Calculated properties

According to r2SCAN, a neutral In-on-Ag antisite defect (In$_{Ag}$) (11-fold site) in trigonal Ni$_{4}$Ag$_{3}$In$_{3}$ [P-3m1, #164] (30-atom cell) has a density of states within about 0.4 eV of the Fermi level of 0.552 states/eV per atom. According to rigid-ion Morse (force field), Zn2GeSi2O8 [C2/m] (remark: doubtful: it relaxed to a cell whose proportions differ from the given one's by over 8%) has a volume of 10.2 Å³/atom. At the PBEsol level, a (110) slab of tetragonal ordered TaW$_{0.5}$Mo$_{0.5}$ [P4/mmm, #123] (4.5 Å film) shows a density of states within about 0.2 eV of the Fermi level of 1.271 states/eV per atom. At the LDA level, a neutral Sb vacancy (site 1 of 3) in Ga7P2As2Sb3 [Cm] (42-atom cell, from the pure elements) (remark: doubtful: it includes the strain energy of another functional's geometry) shows a formation energy of 2.30 eV. At the PBEsol+DMFT level, monoclinic TiPSe$_{4}$ [P2/m, #10] shows a largest lasting moment of a d shell in the paramagnet of 0.074 μB, a largest instantaneous moment of a d shell of 1.485 μB and a mass enhancement of the quasiparticles of 1.055. At the HSE06 level, orthorhombic Hf$_{3}$Co [Cmcm, #63] shows a formation energy of -0.04 eV/atom. At the HSE06 level, the (110) surface of Pt5B2 [C2/c] (9.0 Å film) (remark: doubtful: it includes the strain energy of another functional's geometry) shows a surface energy of 1.78 J/m2. At the r2SCAN+D3(BJ) level, a 2D slab of triclinic Ti$_{2}$PdS$_{6}$ [P-1, #2] (1 layer) shows a cleavage energy of 0.43 J/m2. According to mBEEF, the (100) surface of HfCoSi [I4/mmm] (7.4 Å film) (remark: doubtful: it includes the strain energy of another functional's geometry) has a surface energy of 2.53 J/m2. According to r2SCAN, 9R-barium germanate has a hole mass (harmonic mean over directions) of 1.843 m_e, a shear modulus (Hill average) of 74.32 GPa, a Young's modulus (Hill average) of 186.7 GPa, an elastic constant C11 of 233.8 GPa, an elastic constant C12 of 79.35 GPa and an elastic constant C13 of 49.91 GPa. At the LDA level, a (001) slab of monoclinic Y$_{4}$CoPd [C2/c, #15] (5.1 Å film) shows a calculated band gap of 0.00 eV. At the PBEsol level, Rb2PdF3Br [Amm2] shows a bulk modulus of 18 GPa. According to BEEF-vdW, the (110) surface of ScHfIrCo [F-43m] (9.0 Å film) has a density of states within about 0.2 eV of the Fermi level of 0.668 states/eV per atom, a spin polarisation near the Fermi level of -9.78 % and a largest spin moment on one atom of 0.485 μB. At the B1WC level, P replacing Se (P$_{Se}$) (5-fold site) in monoclinic RbKFe$_{2}$Se$_{4}$ [C2, #5] (1 in 16) shows a net spin moment of the cell of 1 μB and a largest spin moment on one atom of 3.455 μB. According to PBEsol, Pt7Ag4 [C2/m] has a bulk modulus of 213 GPa. At the PET-OMat-S (machine-learned potential) level, the (110) surface of Au2AgAl [P4/mmm] (8.7 Å film) shows a surface energy of 0.74 J/m2. At the MS-B86bl level, trigonal In$_{3}$PSb$_{2}$ [P-3m1, #164] (remark: doubtful: it includes the strain energy of another functional's geometry) shows a formation energy of 0.04 eV/atom. At the r2SCAN level, orthorhombic BaNiZnGe$_{2}$ [F222, #22] shows a density of states within about 0.4 eV of the Fermi level of 0.513 states/eV per atom, a shear modulus (Hill average) of 18.67 GPa, a Young's modulus (Hill average) of 50.22 GPa, a Poisson's ratio (Hill average) of 0.345, a longitudinal speed of sound in a polycrystal of 3.463 km/s and a transverse speed of sound in a polycrystal of 1.684 km/s. According to HSE03+SOC, the (0001) surface of Rh2Pt [P-3m1] (6.6 Å film) has a work function of 5.06 eV. According to HSE06, Bi replacing Cd (Bi$_{Cd}$) (site 1 of 2) in monoclinic ordered Cd$_{0.5}$Zn$_{0.5}$S [Cm, #8] (1 in 8) has a calculated widest gap near the Fermi level of 1.364 eV, a calculated gap between filled and empty levels of 0.822 eV, a net spin moment of the cell of 1 μB and a largest spin moment on one atom of 0.288 μB. At the r2SCAN+rVV10 level, Bi substituting for Pb in zero-dimensional perovskite Cs4PbBr6 [R-3c] (1 in 4) shows a net spin moment of the cell of 1 μB and a largest spin moment on one atom of 0.501 μB. At the r2SCAN level, monoclinic IrRh$_{5}$Al$_{8}$ [P2/m, #10] shows a density of states within about 0.4 eV of the Fermi level of 0.404 states/eV per atom and an energy of mixing from Ir3Al4 and Rh3Al4 in the R-3m structure of 9.856 meV/atom. According to PBEsol, a (010) slab of cation-ordered orthorhombic zinc titanium nitride (9.7 Å film) has an ionization energy of 4.52 eV. According to LDA, a (100) slab of tetragonal MgTaGe [P4/nmm, #129] (11.9 Å film) (remark: doubtful: it includes the strain energy of another functional's geometry) has a surface energy of 1.85 J/m2. According to PBEsol, YAgS2 [P3m1] has a hole mass (harmonic mean over directions) of 0.557 m_e, a shear modulus (Hill average) of 19.26 GPa, a Young's modulus (Hill average) of 53.08 GPa, an elastic constant C11 of 116.7 GPa and an elastic constant C12 of 52.94 GPa. At the HSE06 level, a (100) slab of tetragonal PbSn$_{4}$S$_{5}$ [I4, #79] (18.3 Å film) shows an ionization energy of 4.72 eV. At the PBEsol level, a neutral Mg vacancy (V$_{Mg}$) in rhombohedral SrMg$_{2}$Au$_{4}$Al [R-3m, #166] (32-atom cell, from the pure elements) shows a formation energy of 1.44 eV. According to PBEsol, cubic Rb$_{2}$CdNiF$_{6}$ [Fm-3m, #225] (remark: not the ground state) has a largest spin moment on one atom of 1.664 μB. According to r2SCAN, Sn substituting for Au in L12 AuCu3 [Pm-3m] (1 in 8) has a density of states within about 0.4 eV of the Fermi level of 0.280 states/eV per atom. According to LDA, a (010) slab of monoclinic Rb$_{2}$CdZn$_{2}$S$_{4}$ [C2/m, #12] (3.9 Å film) has an ionization energy of 4.56 eV. At the HSE03 level, a (100) slab of tetragonal GdCu$_{2}$Ge$_{2}$ [I4/mmm, #139] (4.0 Å film) shows a net magnetic moment of 1.43 μB/atom. According to r2SCAN, the (001) surface of Ta5NbMo6 [Immm] (13.5 Å film) has a surface energy of 2.92 J/m2.